Computed values

Crystal, Space group, System, Theory, Remark, Result
quartz (silicon(IV) oxide), "P3221, no. 154", "(B_{Si} + V_{O}) complex, net spin moment: 0 μB for charge +1, 1 μB for charge 0, metastable defect configuration for charge +1", DD-r2SCAN, -, mass-weighted displacement ΔQ between charge states +1 and 0 3.58 amu^½ Å; largest shift in atomic position between the relaxed +1 and 0 charge states 0.58 angstrom
InGaZnO4, P2/m, "Re on Ga's site, Ga and Zn ordered in rows, charge +3, spin 1/2, about Cs symmetry, nucleus: In with 6 O at 2.11 to 2.36 Å, 3.72 Å from the atom with the most spin, mean of 2 alike", r2SCAN on HSE06 geometries, "the sign means little, as η is near 1", ¹¹⁵In nuclear quadrupole coupling constant 178 MHz